Simulation summary

Q: What does G0W0@ωB97X-D3(BJ)//ωB97X-D3(BJ) give for gaseous La(allyl)3 (name: tris(allyl)lanthanum) (remark: not checked against measurements)?
A: The EB of occupied level 7 (numbered from the HOMO, degenerate levels grouped) is 14.4 eV, the EB of occupied level 8 (numbered from the HOMO, degenerate levels grouped) is 15.8 eV, the EB of occupied level 9 (numbered from the HOMO, degenerate levels grouped) is 18.2 eV, the EB of occupied level 10 (numbered from the HOMO, degenerate levels grouped) is 21.1 eV, the EB of occupied level 11 (numbered from the HOMO, degenerate levels grouped) is 23.5 eV and the EB of occupied level 12 (numbered from the HOMO, degenerate levels grouped) is 24.2 eV.

Q: What does binary-encounter-Bethe (BEB) theory on G0W0 levels//ωB97X-D3(BJ) give for gaseous SiFClBr (name: bromochlorofluorosilyl radical) (remark: not checked against measurements)?
A: The electron-impact total ionization cross section (TICS) at 10 eV is 0.0363 Å², the electron-impact total ionization cross section (TICS) at 12 eV is 0.290 Å², the electron-impact total ionization cross section (TICS) at 15 eV is 1.61 Å², the electron-impact total ionization cross section (TICS) at 20 eV is 4.18 Å², the electron-impact total ionization cross section (TICS) at 30 eV is 7.73 Å² and the electron-impact total ionization cross section (TICS) at 50 eV is 10.5 Å².

Q: What does r²SCAN+rVV10 give for a C atom (bonded to H and 2 C, and to Ru of the surface; one of 4 alike) of intact adsorbed HfCp2Cl2 on pristine Ru(0001) (coverage 0.99 × 10¹⁴ cm⁻²) (remark: partly dissociated, with a bond stretched by over 18%)?
A: The d_C-H is 1.08 Å, the smallest bond length d(C–C) is 1.43 Å, the maximum C–C bond length is 1.45 Å, the C(adsorbate)-Ru(surface) bond distance is 2.18 Å and the height along the surface normal, measured from the adsorbate-free slab's topmost heavy atom is 2.2 Å.

Q: What does harmonic transition-state theory on optB88-vdW//rev-vdW-DF2 give for the reaction Ir(C2H4)2(Cp)* → Ir(C2H4)2* + (Cp)* on Ir(211) precovered with 7.7 NH per nm² (1.82 nm² cell) (remark: the same calculation in rev-vdW-DF2 missed its lab check on clean surfaces' barriers; an adsorbate's ring lies on the surface, and has nearly left its metal; may be too fast, as any rise to the separated fragments isn't counted)?
A: The log10 of the forward rate constant in s⁻¹ at 200 °C is 11.4, the log10 of the forward rate constant in s⁻¹ at 300 °C is 11.7 and the log10 of the forward rate constant in s⁻¹ at 400 °C is 12.0.

Task: estimate the collision-limit rate theory on CCSD(T)//ωB97X-D3(BJ) result for the gas-phase protolysis Sc(OH)2Cl + H2O → Sc(OH)3 + HCl (remark: the same calculation in ωB97M-V missed its lab check on rates; no saddle was found, and the real rate may be far lower; a structure keeps a stray imaginary mode).
Answer: decadic logarithm of an upper limit on the reaction rate constant in cm³ per molecule per second at 100 °C in the high-pressure limit -16.1, decadic logarithm of an upper limit on the reaction rate constant in cm³ per molecule per second at 200 °C in the high-pressure limit -14.7, decadic logarithm of an upper limit on the reaction rate constant in cm³ per molecule per second at 300 °C in the high-pressure limit -13.7 and decadic logarithm of an upper limit on the reaction rate constant in cm³ per molecule per second at 400 °C in the high-pressure limit -13.0

Task: estimate the PBE0-D3(BJ)//ωB97X-D3(BJ) result for the gas-phase protolysis MoO2(acac)2 + HCOOH → MoO2(HCOO)(acac) + Hacac (Hacac: acetylacetone (enol), acac: acetylacetonate) (remark: the same calculation in ωB97M-V missed its lab check on transition metals' reaction enthalpies).
Answer: H(products) − H(reactants) at 298 K 19.2 kJ mol⁻¹

Task: estimate the optB88-vdW//rev-vdW-DF2 result for the reaction Si₂H₆* → 2 SiH₃* on Co/Si-terminated CoSi(100) precovered with 3.4 CH₂CHCH₂ per nm² (lateral cell area: 1.17 nm²) (remark: the same calculation in rev-vdW-DF2 missed its lab check on clean surfaces' barriers; the layer rearranges into a higher form than its reference, and a lower one may exist; only an estimate, as no saddle converged).
Answer: reverse barrier referenced to the products adsorbed separately 0.91 eV, energy of the activated complex relative to the reactant in the gas phase -0.55 eV and ΔΔE_TS (covered − clean, each vs. gas phase) 1.02 eV

Q: What does DFT-PBEsol give for amorphous Ru36Si24N40 (melt-quenched) (remark: some light atoms bonded to each other; its elements have begun to separate, so it may depend on the cell's size; not fully relaxed; a learned potential made the glass)?
A: The representative Si-to-nearest-Si distance is 2.83 Å, the typical Si-to-nearest-Ru distance is 2.43 Å, the typical Si-to-nearest-N distance is 1.73 Å, the representative Ru-to-nearest-Ru distance is 2.60 Å, the typical Ru-to-nearest-N distance is 1.96 Å and the representative N-to-nearest-N distance is 2.67 Å.

Task: estimate the RPBE//rev-vdW-DF2 result for BI₃(ads) → BI₂(ads) + I(ads) on the Mo(321) surface (remark: an adsorbate has partly split; the saddle is mainly another motion than the bond's breaking; a reactant or product has no intact minimum; further bonds break past the saddle).
Answer: Ea from the adsorbed reactant 0.02 eV

Task: estimate the DFT-PBEsol result for the band of the O-H stretch of OH bonded to Hf (one mode per cell) at the reacting site after the step Hf-O-H* + GaMe3 → Hf-O-GaMe2* + CH4 (earlier: HfCl4 binds at O-H and loses Cl as HCl, then H2O replaces the grafted group's Cl with OH, releasing HCl (three times)) on α-cristobalite SiO2(101) with 4.9 single silanols per nm² (1.6 nm² cell) (remark: not checked against measurements; the product may have lower forms).
Answer: infrared intensity I⊥ (per cell, field perpendicular to the surface plane) 4.4 km/mol

Task: estimate the r²SCAN-D4//ωB97X-D3(BJ) result for the gas-phase conversion of Pt(CH₂CHCH₂)₂ to Pt(CH₂CHCH₂)(CH₃S) via protonolysis by CH₃SH with release of CH₃CHCH₂ (remark: the same calculation in ωB97M-V missed its lab check on activation energies; the saddle lies below the separated products).
Answer: Δ‡H at 298 K (singlet PES, referenced to separated reactants) -19.9 kJ mol⁻¹

Task: estimate the harmonic transition-state theory on rev-vdW-DF2 result for the reaction Ta(NH2)Cp2* → TaCp2* + NH2* on N-terminated ε-TaN(10-11) (remark: this method missed its lab check on barriers).
Answer: log10 of the forward rate constant in s⁻¹ at 200 °C 7.4, log10 of the forward rate constant in s⁻¹ at 300 °C 8.3, log10 of the forward rate constant in s⁻¹ at 400 °C 8.9 and log10(k_rev/s⁻¹) at 300 °C, per site at unit coverages -1.7